Calculated properties

* BBN (BaBi2Nb2O9) [I4/mmm, #139]: r2SCAN (remark: doubtful: it includes the strain energy of another functional's geometry) E_form -2.50 eV/atom
* C13H11Br2N2Sb [Cm, #8]: r2SCAN static relative permittivity 4.9
* magnesium gallium tin nitride (MgGa2SnN4) [Amm2, #38]: PET-OMAD-S (machine-learned potential) energy relative to the ordered I-42m structure 55.43 meV/atom
* D022 VNi3: PBEsol DOS within ~0.2 eV of E_F 0.659 states/eV per atom, mean Fermi velocity ⟨v_F⟩ 2.751 10⁵ m/s
* ordered RuGe0.5Si0.5 [P21, #4]: r2SCAN E_form -0.45 eV/atom
* Ti2VSSe5 [P3m1], +3% shear strain between [11-20] and [1-100]: HSE06+D3(BJ) calculated energy gap 0.00 eV
* CsGeSbI6 [P-31c, #163]: HSE06 calculated energy gap 3.05 eV
* barium strontium lead oxide (BaSrPb4O6) [Amm2, #38]: HSE06 V/N 21.4 Å^3/atom
* intermetallic RePd5 [Cmmm, #65]: HSE06 DOS within ~0.2 eV of E_F 0.620 states/eV per atom
* intermetallic Nb11W [Immm, #71]: r2SCAN maximum distance from W to its first-shell neighbors 2.826 Å
* iridium telluride (Ir2Te) [P63/mmc, #194]: PBEsol (remark: without LO-TO splitting) highest phonon wavenumber at q = 0 (without LO–TO splitting) 159 cm-1
* barium copper phosphide (Ba2CuP2) [Cmc21, #36]: PET-MAD-S 1.6 (machine-learned potential) Voigt–Reuss–Hill shear modulus 23.31 GPa, aggregate Young's modulus Y (VRH) 59.40 GPa, VRH Poisson's ratio 0.274, longitudinal wave velocity of the polycrystalline aggregate 4.051 km s⁻¹, isotropic aggregate V_S 2.260 km s⁻¹, elastic Debye temperature θ_D 243.5 K
* potassium tantalum niobium oxide (K2TaNbO6) [Cm, #8], +1% axial strain in the [001] direction: PBEsol (remark: doubtful) hole conductivity effective mass (directional harmonic mean) 1.562 m0
* ScNb4 [C2/m]: r²SCAN+rVV10 calculated energy gap 0.00 eV
* B6NP5 [Pmm2, #25], -1.5% (001) biaxial strain: TASK (remark: doubtful) effective mass of electrons 0.40 m0
* Gd4SnPTe2 [P2/m, #10]: PBEsol avg. NN distance at the Gd site (6 neighbors) 3.027 Å
* intermetallic LiNbCoAl [F-43m, #216]: sX-LDA calculated energy gap 0.50 eV
* Sn2Si5C [I-4, #82]: vdW-DF-cx V/N 20.3 Å^3/atom
* CdSnSTe [I-4m2, #119]: HSE03 calculated energy gap 0.00 eV
* Ca3Al3Si2NbO14 [P321, #150]: revTPSS calculated energy gap 4.01 eV
* intermetallic Ni2Cu2InSn [P-6m2, #187]: WC (remark: doubtful: it includes the strain energy of another functional's geometry) E_form -0.04 eV/atom
* AgGaOS [P21/c, #14]: GAM E_form -0.83 eV/atom
* TiBr2I2 [Cmmm, #65], under +1.8% shear between [001] and [100]: vdW-DF2 (remark: doubtful: the gap is so narrow that the bands may be inverted) hole conductivity effective mass (directional harmonic mean) 1.675 m0
* A15 Ta3Sn: LAK DOS within ~0.2 eV of E_F 0.984 states/eV per atom
* intermetallic PdNi2 [P-3m1, #164]: BEEF-vdW DOS within ~0.2 eV of E_F 1.686 states/eV per atom, mean Fermi velocity ⟨v_F⟩ 2.419 10⁵ m/s, spin polarization near the Fermi level -78.99 %, maximum atom-resolved spin moment 0.755 μB
* chromium titanium niobium nitride (Cr2TiNbN4) [P2/m, #10], parallel spins: PBEsol lattice parameter a 4.954 Å, cell parameter along the b axis 3.012 Å, cell parameter along the c axis 5.231 Å, density 6.828 g/cm^3, mean nearest-neighbour distance 2.066 Å
* K3MnSi2O7 [P-1]: PBE+U net magnetization 0.31 μB/atom
* TiPtGeSi [Pmn21]: r2SCAN V/N 15.8 Å^3/atom
* intermetallic TaW5Ti [Fmm2, #42]: HSE06 V/N 16.1 Å^3/atom
* hafnium selenide (Hf2Se3) [C2/m, #12]: SevenNet-0 (machine-learned potential) V/N 22.5 Å^3/atom
* monoclinic hafnium(IV) oxide [P21/c, #14], -2.25% (001) biaxial strain, out-of-plane dimension fixed: PBEsol (remark: without LO-TO splitting) highest phonon wavenumber at q = 0 (without LO–TO splitting) 815 cm-1; vs expt.: unstrained HfO2 (monoclinic, P21/c): highest zone-centre phonon = 774 cm⁻¹ (highest Raman-active mode, Raman spectroscopy)
* nickel beryllium zinc sulfide (NiBeZn2S4) [I-42m, #121]: PET-OMat-S (machine-learned potential) V/N 18.0 Å^3/atom